DFT results

Within r2SCAN+rVV10, ScGe2SbSe2S3 (space group Cm) is found to have a mean electron mass of 0.38 electron masses.

Within TM, InPt5Si (space group P4/mmm) is found to have a calculated band gap of 0.00 eV.

MoTa2ZrSi2 (space group Cm) was studied in MACE-MPA-0 (machine-learned potential), where its bulk modulus equals 211 GPa.

Within LDA, Na2Rb2SeTe (space group P4mm) is found to have a volume of 31.6 Å³ per atom.

Within PBEsol, SiGeO4 (space group Cc) (+0.8% biaxial strain in the (001) plane) is found to have a volume of 15.8 Å³ per atom.

HfGa2MgO6 (space group R3) was studied in RPA@r2SCAN, where its energy of formation equals -2.75 eV per atom.

Within PBEsol, TlCdCsCl6 (space group P312) (-0.75% biaxial strain in the (0001) plane) is found to have a static permittivity of 7.3.

Zn2Pt2Ba (space group I4/mmm) (at 2 GPa) was studied in CHGNet 0.3.0 (machine-learned potential), where its lowest optical phonon at the zone centre (negative if imaginary) equals 28.32 cm⁻¹.

Ru2PtNi (space group Pmm2) was studied in r2SCAN, where its resistivity at 300 K equals 12.7 μΩ cm.

WHfSe2Te2 (space group P-6m2) was studied in HSE06, where its density of states within about 0.2 eV of the Fermi level equals 0.227 states/eV per atom.

Within r2SCAN, Hg2Cd3MgSe6 (space group P3m1) is found to have a lowest optical phonon at the zone centre (negative if imaginary) of 17.59 cm⁻¹.

TaMo4 (space group I4/mmm) was studied in HSE06, where its density of states within about 0.2 eV of the Fermi level equals 0.305 states/eV per atom.

Within PBEsol, PbSiO3 (space group Pm-3m) is found to have an energy of formation of -1.94 eV per atom. Experiment gives PbSiO3 (phase not stated) a formation enthalpy of -1145.7 kJ/mol, or -2.3749 eV/atom (298 K).

PbMn2 (space group P63/mmc) was studied in HSE06, where its density of states within about 0.4 eV of the Fermi level equals 0.540 states/eV per atom, its spin polarisation near the Fermi level equals -40.02 % and its largest spin moment on one atom equals 4.525 μB.

Within PBEsol, Zn5SSe2Te2 (space group R3m) is found to have a mean electron mass of 0.09 electron masses.

Within r2SCAN+rVV10, CdSnSe2 (space group Pmmn) is found to have a median energy of the optical transitions of 2.787 eV.

Within r2SCAN, AlGa2InP4 (space group I-4) is found to have a lowest optical phonon at the zone centre (negative if imaginary) of 99.84 cm⁻¹.

stannous oxide (space group Pmn21) (+1% biaxial strain in the (001) plane) was studied in r2SCAN+rVV10, where its lowest optical phonon at the zone centre (negative if imaginary) equals 103.6 cm⁻¹.

Within PBEsol, SnInSb (space group F-43m) (on the lattice of AgSnSb) is found to have a lowest optical phonon at the zone centre (negative if imaginary) of 116.7 cm⁻¹.

Within rVV10, TiClBr3 (space group Cc) is found to have a volume of 28.5 Å³ per atom.

Within PBEsol, CaHgBr2 (space group R-3m) is found to have a volume of 34.9 Å³ per atom.

In5Sr (space group P6/mmm) was studied in PBEsol, where its volume equals 26.7 Å³ per atom.

Within r2SCAN, CdZn2Ir3Sr6 (space group Cm) is found to have an energy of formation of -0.30 eV per atom.

Within AM05, Ru2Cu2Zn3Cd (space group Fmmm) (+2% biaxial strain in the (001) plane) is found to have a volume of 13.7 Å³ per atom.

Na2CsAs (space group Fm-3m) was studied in SOGGA, where its bulk modulus equals 22 GPa.

Within r2SCAN, Pb3Ge5 (space group Amm2) is found to have a longest distance from Pb to its first shell of neighbours of 2.892 Å.

CaPtGeSi2 (space group I4mm) was studied in HSE06, where its calculated band gap equals 0.00 eV.

HgCdMg2Se4 (space group Pm) (+0.5% biaxial strain in the (100) plane) was studied in HSE06, where its calculated smallest direct gap equals 1.743 eV.

RhNaSe2 (space group R3m) was studied in PET-OMat-S (machine-learned potential), where its volume equals 21.1 Å³ per atom.

Al4P2AsSb (space group Amm2) (+0.75% biaxial strain in the (001) plane) was studied in PBEsol, where its volume equals 23.3 Å³ per atom.

In2B2AsP3 (space group Pm) was studied in PBEsol, where its energy of formation equals 0.04 eV per atom.

sodium aluminium hydride (space group Cmcm) (on the lattice of NaGaH4) was studied in DD-RSH-CAM, where its calculated smallest direct gap equals 8.119 eV.